[PBEsol] cubic LaAlO3 (Pm-3m): formation energy = -3.40 eV atom⁻¹; vs lab value: La2Al2O6 (R-3c): formation enthalpy = -3588 kJ/mol (298 K)
[PBEsol+D3(BJ)] mercury sulfide (P4_2/mnm): formation energy = -0.22 eV atom⁻¹; vs lab value: HgS (cinnabar (red), P3121): formation enthalpy = -13.9 kcal/mol
[PBEsol] Ag3Si (C2/m): formation energy = 0.13 eV atom⁻¹
[r²SCAN+D3(BJ)] ordered Cd0.25Zn0.75S0.75Se0.25 (Pmm2): formation energy = -0.92 eV atom⁻¹